First-principles data

Q: What does r²SCAN give for W3Mo5N8 in Cm (+1% biaxial strain in the (001) plane)?
A: The DOS within ~0.4 eV of EF is 0.364 states/eV per atom.

Q: What does LDA give for ordered NbS1.25Se0.75 in #156 (+3% (0001) biaxial strain) (remark: doubtful)?
A: The DOS within ~0.4 eV of EF is 0.729 states/eV per atom.

Q: What does LAK give for Ti6WTaC8 in #10?
A: The DOS within ~0.4 eV of EF is 0.230 states/eV per atom.

Task: estimate the WC result for VTiO4 in #113 (uniaxial strain ε = -2% along [001]).
Answer: DOS within ~0.4 eV of EF 0.377 states/eV per atom, spin polarisation of the electronic states near the Fermi level 81.96 % and highest spin moment of any atom 0.862 Bohr magnetons